DFT results

formula  symmetry  method  distance to the next valence band [eV]
YMo₂SbO₉  C2/c  r2SCAN meta-GGA  0.00